1. cobalt distannide (I4/mcm), Ge replacing Co, 1 in 8: r2SCAN meta-GGA unit-cell edge length a 6.413 Å, c 5.515 Å, average nearest-neighbor distance at the 10-coordinate dopant site 2.806 Å, relative change in volume per atom 4.925 %
2. WCrAgScO8 (I-4m2): DFT (PBEsol) mean atomic volume 13.0 Å³ per atom
3. Al2Ag4La, slab cut parallel to the (100) plane, about 10 Å thick (on the ordered crystal's own axes): DFT (PBEsol) work function 3.98 eV
4. magnesium orthovanadate (Cmce), Na replacing Mg (site 2 of 2), 1 in 6: DFT (PBEsol) cell spin magnetic moment 1 μ_B, maximum spin magnetic moment on a single atom 0.159 μ_B
5. SnCu8 (I4/mmm): PET-OMAD-S (machine-learned potential) formation energy from the elements 0.02 eV/atom
6. HfTi2Te6 (P-31m): r2SCAN+D3(BJ) mean density of states in a window of roughly ±0.4 eV centred on E_F 0.443 states/eV per atom, ΔH_mix relative to TiTe2 (P-3m1) and HfTe2 (P-3m1) 10.17 meV atom⁻¹
7. V2Nb2S5Te3 (Pm): r2SCAN meta-GGA (remark: doubtful: it includes the strain energy of another functional's geometry) formation energy from the elements -0.89 eV/atom
8. Cu3SrO4 (Cmmm), neutral Cu self-interstitial, 32-atom cell, from the pure elements: DFT (PBEsol) (remark: doubtful) defect formation enthalpy ΔH_f 1.01 eV
9. HfAuAl (P-6m2), neutral Au vacancy, 36-atom cell: SCAN+rVV10 (remark: doubtful) mean density of states in a window of roughly ±0.4 eV centred on E_F 0.508 states/eV per atom
10. La5PAs4 (Immm), (010) surface, 6.1 Å film: HSE06 hybrid DFT (remark: doubtful: this k-mesh is coarse for a metal) CBM depth below vacuum 3.42 eV
11. IrRuSc2, slab cut parallel to the (110) plane, about 9 Å thick: r2SCAN meta-GGA mean density of states in a window of roughly ±0.2 eV centred on E_F 0.778 states/eV per atom
12. rhombohedral bismuth(III) selenide (R-3m), Co replacing Bi, 1 in 14: MACE-MPA-0 (machine-learned potential) (remark: doubtful: it includes the strain energy of another functional's geometry) substitution energy E_sub 1.64 eV
13. CdZnTe2 (C2): DFT (PBEsol) computed max. energy gap near E_F 0.852 eV, computed HOMO-LUMO gap 0.852 eV
14. Ti4N3 (Cmmm), neutral Ti self-interstitial, 28-atom cell, N-rich: DFT (PBEsol) defect formation enthalpy ΔH_f 10.11 eV
15. In4Ni4Ca3, slab cut parallel to the (001) plane, about 8 Å thick (on the ordered crystal's own axes), with Tl for the outermost In: HSE06 hybrid DFT (remark: doubtful: this k-mesh is coarse for a metal) work function 3.91 eV
16. GaZn2Ti3 (C2/m), Cd replacing Ga, 1 in 6: r2SCAN+D3(BJ) substitution energy E_sub 1.42 eV